Computed values

Compound & Case & Method & Remark & Contact hyperfine coupling to the Zn-67 nucleus [MHz] & ⁶⁷Zn hyperfine principal value (smallest in magnitude) [MHz] & Zinc-67 principal hyperfine parameter A of intermediate magnitude [MHz] & Largest-magnitude ⁶⁷Zn A-tensor principal component [MHz] \\
\hline
amorphous InGaZnO4 of low density (5.24 g/cm³) & Zn atom (neighbours O at 1.81, 1.83 and 2.02 Å; nearest metal Ga at 3.02 Å; 2.45 Å from the defect) at an O vacancy (charge +1; the missing O was bonded to 1 Ga and 3 Zn; nearest metals Ga at 1.8 Å, Zn at 2.5 Å, Zn at 2.5 Å, Zn at 2.7 Å and Zn at 3.7 Å) & LAK on r2SCAN geometries & not checked against measurements; a learned potential made the glass; the isotropic part lacks core polarization; this form is never the stable one in HSE06 & -11.3 & -7.5 & -11.4 & -15.0 \\